DFT-r2SCAN gives YRuB2 (Pnma) a cell volume per atom of 12 A^3/atom.
DFT-HSE06 predicts that Sr$_{2}$ScTaO$_{6}$ (No. 12) has a cell volume per atom of 13 A^3/atom.
DFT-r2SCAN gives YbSb2O4Cl (P21/c) a cell volume per atom of 16 A^3/atom.
DFT-r2SCAN predicts that SrLu$_{2}$ZnO$_{5}$ (No. 63) has a cell volume per atom of 13 A^3/atom.